{"formula": "free-standing (-111) slab of monoclinic (P21/c) Hf0.5Zr0.5O2 with 5 cation layers", "case": "Hf and Zr occupying alternate planes, -3% equibiaxial strain, adsorbate-free", "xc": "r2SCAN+rVV10", "remark": "not checked against measurements; the k-mesh can miss a band edge", "ionisation potential referenced to the higher of the two faces' vacuum levels [eV]": 7.13, "IP (surface with the lower vacuum level) [eV]": 7.05, "electron affinity χ on the side with the higher vacuum level [eV]": 3.01, "electron affinity of the surface with the lower vacuum level [eV]": 2.93, "computed band gap (counting any surface states) [eV]": 4.1}
{"formula": "a free-standing (101) film of 5 cation layers cut from tetragonal (P42/nmc) HfO2", "case": "indexed on a 3.6 × 3.6 × 5.2 Å cell, with 4 HF taken up on each face per 45 Å² cell", "xc": "r2SCAN+rVV10", "remark": "not checked against measurements; it may have no barrier to the lower form; sensitive to the arrangement of H; only metastable; the k-mesh can miss a band edge", "ionisation potential referenced to the higher of the two faces' vacuum levels [eV]": 6.70, "IP (surface with the lower vacuum level) [eV]": 6.64, "electron affinity χ on the side with the higher vacuum level [eV]": 1.52, "electron affinity of the surface with the lower vacuum level [eV]": 1.46, "computed band gap (counting any surface states) [eV]": 5.2}
{"formula": "a free-standing (100) film of 8 cation layers cut from tetragonal (P42/nmc) ZrO2", "case": "indexed on a 3.6 × 3.6 × 5.2 Å cell, in-plane lattice relaxed, with areas as cut, bare", "xc": "HSE06 on r2SCAN+rVV10 geometries", "remark": "not checked against measurements; the film left that phase as it relaxed, and what it became depends on the search; the k-mesh can miss a band edge", "ionisation energy I (mean of top and bottom faces) [eV]": 7.56, "mean electron affinity of the two faces [eV]": 2.06, "computed band gap (counting any surface states) [eV]": 5.5}